crystal  system  theory  remark  result
the aqueous cleavage of the Si-N bond of Si(NHSiH3)(NH2)2-NHSiH3 (a cluster model of silicon nitride) by water  3 further explicit waters, in pure water, associative path  LC-ωPBE-D3(BJ)/SMD//B3LYP-D4  this method missed its lab check; in ωB97M-V/SMD it lies below a neighboring minimum, so is no barrier from that side  free energy of the H-transfer transition state TS3 relative to the isolated reactants at 25 °C 31.3 kJ mol⁻¹
aqueous cleavage of the Si-P bond of SiH2(OH)-PH2 (a cluster model of phosphorus-doped silicon) by HF with H3O⁺  1 M pre-complexed etchant, +3 explicit H2O, associative route  ωB97M-V/SMD//B3LYP-D4  this method missed its lab check; no saddle was found, so a constrained structure stands in for it; in ωB97M-V/SMD it lies below a neighboring minimum, so is no barrier from that side  TS3 free energy referenced to the free reactants (Si-O bond making, 25 °C) -1.2 kJ mol⁻¹
aqueous scission of the Ge-Ge bond in Ge(OH)-Ge by HF2⁻ at the corner of a 10-atom germanium cage terminated with H, a cluster model of Ge (111)  explicit solvation by 3 further H2O, 1 mol dm⁻³ etchant, by an associative mechanism  PBE0-D3(BJ)/SMD//B3LYP-D4  this method missed its lab check; in ωB97M-V/SMD it lies below a neighboring minimum, so is no barrier from that side  TS3 Gibbs energy vs. free reactants (2 H transfers, 25 °C) 126.0 kJ mol⁻¹; free energy of the H-transfer transition state TS4 relative to the isolated reactants at 25 °C 128.5 kJ mol⁻¹
reaction of F⁻ with SiF2-NH in ring SiF2NH(SiH2NH)3 in water, cleaving the Si-N bond (cluster model of silicon nitride)  explicit solvation by 3 further H2O, 1 mol dm⁻³ etchant, by an associative mechanism  PBE0-D3(BJ)/SMD//B3LYP-D4  this method missed its lab check  TS3 free energy referenced to the free reactants (Si-F bond making, 25 °C) 63.7 kJ mol⁻¹; ΔG_IM4 relative to the sum of the isolated reactants (adduct, T = 25 °C) 18.1 kJ mol⁻¹; ΔG(TS4) vs. separated reactants (Si–N cleavage, 25 °C) 32.0 kJ mol⁻¹; product-complex free energy at 25 °C, referenced to the free reactants -25.9 kJ mol⁻¹
H2O2-mediated Hf–O bond cleavage in Hf(OH)3–OZr(OH)3 in water, a cluster model of doped or mixed HfO2, with the O–O bond of H2O2 retained  extra explicit waters: 3, etchant: 1 M, path: new group binds to the metal first  LC-ωPBE-D3(BJ)/SMD//B3LYP-D4  this method missed its lab check; in ωB97M-V/SMD it lies below a neighboring minimum, so is no barrier from that side; includes the metal's uptake of water; the metal may hold too few waters; forms with a further bridge, which can be much lower, were left out  free energy of the H-transfer transition state TS3 relative to the isolated reactants at 25 °C -109.1 kJ mol⁻¹
the aqueous cleavage of the Si-O bond of SiF-O at a corner of the cube Si8O12, whose other corners bear H (a cluster model of SiO2) by HF2⁻  3 further explicit waters, etchant at 1 mol/L, associative path  ωB97M-V/C-PCM//B3LYP-D4  this method missed its lab check; in ωB97M-V/SMD it lies below a neighboring minimum, so is no barrier from that side  free energy of the H-transfer transition state TS3 relative to the isolated reactants at 25 °C 34.2 kJ mol⁻¹
H3PO4-aided water scission of the Si-O bond in SiF3-OH, in the aqueous phase  explicit solvation by 3 further H2O, 1 mol dm⁻³ etchant, by an associative mechanism  ωB97M-V/SMD//B3LYP-D4  this method missed its lab check; in ωB97M-V/SMD it lies below a neighboring minimum, so is no barrier from that side; a structure keeps a stray imaginary mode  free energy of the H-transfer transition state TS3 relative to the isolated reactants at 25 °C 15.4 kJ mol⁻¹
the aqueous oxidation of the Ge-Si bond of Ge(SiH3)(OH)2-SiH3 (a cluster model of SiGe) by H2O2  6 further explicit waters, etchant at 1 mol/L, multistep oxidation  ωB97M-V/C-PCM//B3LYP-D4  this method missed its lab check; no saddle was found, so a constrained structure stands in for it  G(TS3, Ge-Si breaking) − ΣG(isolated reactants) at 25 °C 45.1 kJ mol⁻¹